Simulation summary

InAu6Sb [Pmm2] was studied in DFT (LDA) (remark: doubtful: it includes the strain energy of another functional's geometry), where its mixing energy relative to Au3In and Au3Sb in the Pmmn structure equals -12.77 meV/atom.
Within PBEsol+DMFT, Al3PtNb2 [R-3m] is found to have a max. long-lived d moment (PM state) of 0.088 μB, a maximum equal-time d-shell moment of 1.745 μB and a quasi-particle mass in units of the bare band mass of 1.090.
A neutral missing O atom (V_O) (site 1 of 5) in HfScLuO5 [Cmc21] (supercell size: 32 atoms, reference: pure elements) was studied in SevenNet-0+D3(BJ) (machine-learned potential), where its formation enthalpy equals 7.38 eV.
A neutral missing S atom (V_S) (site 1 of 4) in PtSnS4 [P-3m1] (supercell size: 36 atoms, reference: pure elements) was studied in rev-vdW-DF2, where its formation enthalpy equals 1.58 eV.
A Cd-on-Al substitution (Cd_Al) (4-fold site) in Al3Zn4CuLa2 [P-4m2] (Cd doping level: 6.67%) was studied in HISS, where its density of states within about 0.4 eV of the Fermi energy equals 0.339 states/eV per atom.
Within DFT-PBEsol, a neutral Zn-on-Cu antisite in H6Cu3ZnO6Cl2 [P-3m1] (36-atom cell, from the pure elements) is found to have a formation enthalpy of -1.73 eV.
Within DFT (LDA), AgZnGaS3 [Cm] is found to have an effective mass of electrons of 0.12 m₀.
A neutral missing Ge atom (V_Ge) in Au4Ca3Ge2 [C2/m] (36-site supercell) was studied in DFT-PBEsol, where its density of states within about 0.4 eV of the Fermi energy equals 0.442 states/eV per atom.
Within DFT (r2SCAN), the Li2NaSb(110) surface [Fm-3m] (film 7.2 angstroms in thickness) is found to have an ionisation energy of 3.98 eV.
Within hybrid DFT (HSE06), Al2Au2U [Cmme] (remark: not the ground state) is found to have a density of states within about 0.4 eV of the Fermi energy of 0.469 states/eV per atom, a spin polarization ratio near the Fermi energy of 13.09 % and a maximum spin magnetic moment on a single atom of 2.798 μB.
Within PET-MAD-S 1.6 (machine-learned potential), Nb4VIr5 [P4/mmm] is found to have an enthalpy of formation of -0.58 eV per atom.
An Ir-on-Co substitution (Ir_Co) in CoRuV6 [Pm-3] (substituted fraction x = 1/4) was studied in MS-PBEl (remark: doubtful: it includes the strain energy of another functional's geometry), where its energy of substitution equals -1.55 eV.
An Al-on-Sn substitution (Al_Sn) (next to 3 S and 3 Se) in PtSn3S4Se4 [Pm] (substituted fraction x = 1/6) was studied in r2SCAN+D3(BJ), where its cell parameter a equals 6.391 Å, its lattice parameter b equals 3.701 Å, its c-axis length equals 11.47 Å, its doped-site bond distance d_avg, averaged over the 6 nearest neighbours equals 2.508 Å and its per-atom volume change ΔV/V_0 equals -4.684 %.
A neutral missing O atom (V_O) (site 4 of 4) in MgO8Cl2 [P21/c] (44-site supercell) was studied in hybrid DFT (HSE06), where its computed maximum gap around the Fermi energy equals 6.892 eV and its computed energy separation between the highest filled and lowest empty states equals 6.892 eV.
The (100) surface of Ba2CdSb2 [Cmc21] (7.3 Å film) was studied in hybrid DFT (HSE06), where its ionisation energy equals 3.84 eV.
the ZnNi4(110) surface [I4/m] (film 11.7 angstroms in thickness) was studied in DFT (LDA), where its E_vac − E_F equals 4.86 eV.
GaIrHfCa [F-43m] was studied in DFT (r2SCAN), where its Poisson's ratio (Hill) equals 0.313, its longitudinal wave speed c_L in a polycrystal equals 4.309 km s⁻¹, its transverse acoustic velocity v_T in polycrystalline form equals 2.248 km s⁻¹ and its elastic-constant Debye temperature T_D equals 287.7 K.
Within DFT (r2SCAN), a two-dimensional crystal of InGeTe3 is found to have a conduction band minimum below the vacuum level of 4.27 eV.
Within hybrid DFT (HSE06), neutral Ne in an interstitial position (Ne_i) in In2Mg6N [P4/mmm] (supercell size: 36 atoms, reference: pure elements) (remark: doubtful: it includes the strain energy of another functional's geometry) is found to have a formation enthalpy of 2.75 eV.
CrCu2Na2Te4 [C2/m] was studied in MACE-MPA-0 (machine-learned potential), where its mean atomic volume equals 25.0 Å³ per atom.
Within SevenNet-l3i5 (machine-learned potential), CdH2F4 [Fddd] is found to have an enthalpy of formation of -1.88 eV per atom.
Within HSE12, the HfSc2Mg(10-10) surface [R-3m] (film 3.7 angstroms in thickness) (remark: doubtful: it includes the strain energy of another functional's geometry) is found to have a surface energy σ of 1.30 J/m^2.
A Li-on-Mo substitution (Li_Mo) (site 1 of 2) in delta-MoN [P63mc] (substituted fraction x = 1/16) was studied in DFT-PBEsol (remark: doubtful: a reported test of magnetic order or of stability may not show what is said of it), where its energy of substitution equals -0.42 eV.
Within optB86b-vdW, a Pb-on-Ge substitution (Pb_Ge) in D019 Fe3Ge [P63/mmc] (Pb doping level: 25%) is found to have a density of states within about 0.4 eV of the Fermi energy of 0.827 states/eV per atom, a spin polarization ratio near the Fermi energy of -27.32 %, a net spin magnetisation per cell of 25.17 μB and a maximum spin magnetic moment on a single atom of 2.128 μB.